Calculations on an ordered monolayer of the thiol C18H38S (R-SH → RS* + H*, R = octadecyl, H* on a surface anion) on bare RuO2(110) (3.4 molecules per nm², 2 per cell) with BEEF-vdW on rev-vdW-DF2 geometries (remark: not checked against measurements; r2SCAN+rVV10's magnetism here may be an artefact) yield a surface work function prior to functionalisation of 5.79 eV. With r²SCAN+rVV10 on rev-vdW-DF2 geometries, we obtain for an ordered monolayer of the phosphonic acid C12H11O3P (R-PO(OH)2 → RPO3H* + ½ H2, R = biphenyl-4-yl) on pristine (111) facet of Al (packing density 3.63 molecules/nm², 1 per supercell) (remark: not checked against measurements) a surface work function prior to functionalisation of 4.17 eV. Calculations on an ordered monolayer of the sulfonic acid C8H18O3S (R-SO3H → RSO3* + ½ H2, R = octyl) on bare Ir(111) (5.24 molecules per nm², 1 per cell) with BEEF-vdW on rev-vdW-DF2 geometries (remark: not checked against measurements) yield a surface work function prior to functionalisation of 5.72 eV.